1. bare monoclinic-phase ZrO2 (-111) substrate, F atom (bonded to Cl) of intact adsorbed ClF3, coverage 0.75 per nm²: HSE06 ΔSCF on r2SCAN+rVV10 geometries (remark: not checked against measurements; at best metastable, as a reacted form is lower; less sure, as electrons probably drifted into a level that the hole pulls down) EB(F 1s) − EB(F 1s of gaseous ClF3, site bonded to Cl at 1.61 Å) -5.64 eV
2. rutile germanium dioxide (No. 136), Ge-site Al neighboring O-site F, charge 0, atom: F with 1 Al at 1.94 Å, 2 Ge at 2.01 to 2.08 Å and 1 O at 2.40 Å, part of the defect: PBEsol ΔSCF on r2SCAN geometries (remark: such values missed their lab check, which had only other elements) F 1s core-level shift with respect to F_O in the +1 charge state -0.34 eV
3. amorphous SiO2 with a surface OH density of 4.1 nm⁻², F atom (in a molecule with no bond to the surface; bonded to C; F-C 1.31 Å; one of 4 alike) of intact adsorbed hexafluorobutadiene, coverage 0.69 per nm²: HSE06 ΔSCF on r2SCAN+rVV10 geometries (remark: not checked against measurements; one small patch, and a learned potential made the glass; the surface is metastable, as it has a lower form) gas-phase-referenced F 1s CLS (C4F6, F bonded to C, F–C 1.31 Å) -0.81 eV
4. amorphous HfO2 with 6.7 F per nm², F atom (bonded to Mo, and to Hf of the surface; one of 3 alike) of intact adsorbed MoF6, coverage 0.84 per nm²: PBEsol ΔSCF on r2SCAN+rVV10 geometries (remark: not checked against measurements; one small patch, and a learned potential made the glass; the surface is metastable, as it has a lower form; a bond of the surface opens) F 1s binding energy minus that of F bonded to Mo in gaseous MoF6 -2.45 eV
5. bare GaAs(110), F atom (bonded to C; F-C 1.37 Å; one of 4 alike) of intact adsorbed hexafluorobutadiene, coverage 0.74 per nm²: PBEsol ΔSCF on r2SCAN+rVV10 geometries (remark: not checked against measurements) F 1s BE shift from the 4-atom average of F bonded to C in gas-phase C4F6 -2.64 eV
6. clean (110) surface of tantalum, F atom (bonded to 3 Ta of the surface) of reacted HF (split into F (on Ta) and H (on Ta)), coverage 0.81 per nm²: RPBE ΔSCF on r2SCAN+rVV10 geometries (remark: not checked against measurements; other products may be lower) F 1s BE shift (after adding the work function of the surface without adsorbates, reference: F attached to H in HF vapor) -4.37 eV
7. Si(100)-(2×1), with one H on each dimer atom, F atom (in C5HCuF6O2; bonded to C; one of 6 alike) of the adsorbed product of the step Si-H* + Cu(hfac)2 → Si-Cu(hfac)* + Hhfac, coverage 0.85 per nm²: r2SCAN ΔSCF on r2SCAN+rVV10 geometries (remark: not checked against measurements; the product may have lower forms) F 1s binding energy minus that of F bonded to H in gaseous HF -1.60 eV, initial-state term of ΔEB(F 1s) relative to F attached to H in HF gas 1.03 eV, F 1s BE shift due to final-state effects, referenced to F bound to H in HF vapor -2.63 eV
8. pristine (10-10)-oriented slab of wurtzite-phase ZnO, F atom (bonded to 2 Zn of the surface) of reacted HF (split into F (on Zn) and H (on O)), coverage 0.75 per nm²: PBEsol ΔSCF on r2SCAN+rVV10 geometries (remark: not checked against measurements; other products may be lower) F 1s binding energy minus that of F bonded to H in gaseous HF -5.41 eV
9. clean (0001) surface of ruthenium, F atom (in F3S; bonded to S; F-S 1.63 Å; one of 2 alike) of reacted SF4 (split into F3S (on Ru) and F (on Ru)), coverage 0.99 per nm²: RPBE ΔSCF on r2SCAN+rVV10 geometries (remark: not checked against measurements; other products may be lower) ΔEB(F 1s) + Φ(adsorbate-free surface), relative to the average over 4 F bonded to S in gaseous SF4 -4.16 eV
10. clean (110) surface of tungsten, F atom (bonded to B, and to W of the surface; one of 3 alike) of intact adsorbed BF3, coverage 0.88 per nm²: r2SCAN ΔSCF on r2SCAN+rVV10 geometries (remark: not checked against measurements) F 1s BE shift (after adding the work function of the surface without adsorbates, reference: F attached to B in BF3 vapor) -3.78 eV, F 1s BE shift, initial-state part (adsorbate-free surface WF added, reference: F bonded to B in gas-phase BF3) 0.16 eV, electronic relaxation part of the work-function-corrected fluorine 1s XPS shift vs. F attached to B in BF3 vapour (Φ of the adsorbate-free surface added) -3.94 eV
11. clean (111) surface of copper, F atom (bonded to Nb; F-Nb 1.89 Å; one of 4 alike) of intact adsorbed NbF5, coverage 1.14 per nm²: RPBE ΔSCF on r2SCAN+rVV10 geometries (remark: not checked against measurements) ΔEB(F 1s) + Φ(adsorbate-free surface), relative to the average over 5 F bonded to Nb in gaseous NbF5 -3.56 eV
12. gaseous germanium tetrafluoride (GeF4), F atom (bonded to Ge; one of 4 alike), isolated molecule: all-electron r2SCAN ΔSCF on r2SCAN+rVV10 geometries F 1s binding energy minus that of F bonded to H in gaseous HF -0.45 eV
13. bare anatase-phase TiO2 (101) substrate, F atom (bonded to B; one of 2 alike) of intact adsorbed BF3, coverage 0.86 per nm²: PBEsol ΔSCF on r2SCAN+rVV10 geometries (remark: not checked against measurements) F 1s binding energy minus that of F bonded to B in gaseous BF3 -3.87 eV
14. MgO (magnesium oxide), O-site F neighboring O-site F, charge 0, atom: F with 4 Mg at 1.92 to 2.34 Å, part of the defect: HSE06 ΔSCF on r2SCAN geometries (remark: such values missed their lab check, which had only other elements) F 1s core-level shift with respect to F_O in the +1 charge state -2.17 eV
15. clean TiN(100), F atom (in F4W; bonded to W, and to Ti of the surface; one of 4 alike) of the adsorbed product of the step WF5* → WF4* + F* (earlier: WF6 dissociates at its bond to F), coverage 0.86 per nm²: RPBE ΔSCF on r2SCAN+rVV10 geometries (remark: not checked against measurements; the product may have lower forms) F 1s BE shift (after adding the work function of the surface without adsorbates, reference: F attached to W in WF6 vapor) -5.43 eV
16. hydroxylated β-Ga2O3(010) surface with 5.8 terminal and 5.8 bridging OH groups per nm², F atom (bonded to Mo; F-Mo 1.86 Å) of intact adsorbed MoF6, coverage 0.73 per nm²: r2SCAN ΔSCF on r2SCAN+rVV10 geometries (remark: not checked against measurements; at best metastable, as a reacted form is lower; a bond of the surface opens; less sure, as electrons probably drifted into a level that the hole pulls down) F 1s binding energy minus that of F bonded to Mo in gaseous MoF6 -3.12 eV, F 1s BE shift due to final-state effects, referenced to F bound to Mo in MoF6 vapor -1.54 eV